First-principles data

Formula; Symmetry; Case; Method; Remark; Result
aluminum nitride (AlN); -; Be_Al–S_N pair, charge +1, Cs symmetry, local vibrational mode: the only one; r²SCAN; may lie within the host's longitudinal optical band; "fractional contribution of the defect's beryllium atom to the kinetic energy of the mode 0.58; mode kinetic energy fraction on N at 1.63 Å from the defect Be atom (higher value of 2 such neighbors) 0.15; fractional contribution to the mode's kinetic energy from the smaller contributor of 2 nitrogen atoms 1.63 Å from the defect's beryllium 0.15; angle between the c axis and the displacement of the defect Be atom 90 degrees"
rutile germania; -; Al_Ge–H_i pair, charge 0, C1 symmetry, local vibrational mode: the 2nd highest of 4, a bend or wag of H across its bond to O; r²SCAN; -; "fractional contribution of the defect's hydrogen atom to the kinetic energy of the mode 0.96; fraction of the mode's kinetic energy on one O atom 0.98 Å from the defect H atom 0.03; angle between the c axis and the displacement of the defect H atom 84 degrees"
gallium arsenide (GaAs); -; As_Ga–B_Ga pair, charge +1, Cs symmetry, local vibrational mode: the 3rd highest of 3; r²SCAN; -; "fractional contribution of the defect's boron atom to the kinetic energy of the mode 0.93; fraction of the mode's kinetic energy on one As atom 2.16 Å from the defect B atom 0.03; fraction of the mode's kinetic energy on one As atom 2.15 Å from the defect B atom 0.02; angle between ⟨110⟩ and the displacement of the defect B atom 3 degrees"
baddeleyite-type hafnia; -; Al_Hf–S_O pair, charge +3, at a 3-fold site of O, C1 symmetry, local vibrational mode: the highest of 2, mainly a stretch of O-S; r²SCAN; -; "fraction of the mode's kinetic energy on one O atom 1.56 Å from the defect S atom 0.67; fractional contribution of the defect's sulfur atom to the kinetic energy of the mode 0.27"
4H-silicon carbide; P63mc; O_C–F_i pair, 4H polytype, charge 0, Cs symmetry, local vibrational mode: the only one, an asymmetric Si-O-Si stretch; r²SCAN; may depend on the cell's size and k-points; "fractional contribution of the defect's oxygen atom to the kinetic energy of the mode 0.74; greater of the fractional contributions to the mode kinetic energy from the 2 Si neighbours 1.63 Å away from the O of the defect 0.09; fraction of the mode's kinetic energy on a Si atom 1.63 Å from the defect's O atom (smaller fraction of 2 such atoms) 0.09; angle between the c axis and the displacement of the defect O atom 90 degrees"
gallium nitride (GaN); -; Zn_Ga–Be_i pair, charge +1, Cs symmetry, local vibrational mode: the 2nd highest of 7; r²SCAN; may lie within the host's longitudinal optical band; "fractional contribution of the defect's beryllium atom to the kinetic energy of the mode 0.36; mode kinetic energy fraction on N at 1.65 Å from the defect Be atom (higher value of 2 such neighbors) 0.20; fractional contribution to the mode's kinetic energy from the smaller contributor of 2 nitrogen atoms 1.65 Å from the defect's beryllium 0.20; angle between the c axis and the displacement of the defect Be atom 88 degrees"
zinc-blende InP; F-43m; Sn on In's site next to interstitial H, charge 0, C3v symmetry, local vibrational mode: the highest of 4, mainly a stretch of P-H; r²SCAN; -; "fractional contribution of the defect's hydrogen atom to the kinetic energy of the mode 0.97; kinetic energy fraction of the mode localized on a P neighbor at 1.44 Å from the defect H 0.03; angle between ⟨111⟩ and the displacement of the defect H atom 0 degrees"
hexagonal lanthana; P-3m1; Al_La–v_O pair, charge +1, at a 6-fold site of O, C1 but nearly Cs symmetry, local vibrational mode: the 2nd highest of 4, mainly a stretch of O-Al; r²SCAN; -; "fractional contribution of the defect's aluminum atom to the kinetic energy of the mode 0.42; fractional contribution to the mode's kinetic energy from the largest contributor of 3 oxygen atoms 1.80 Å from the defect's aluminum 0.39; fractional contribution to the mode's kinetic energy from the 2nd largest contributor of 3 oxygen atoms 1.80 Å from the defect's aluminum 0.10; mode kinetic energy fraction on O at 1.80 Å from the defect Al atom (3rd highest value among 3 such neighbors) 0.03; angle between the c axis and the displacement of the defect Al atom 89 degrees"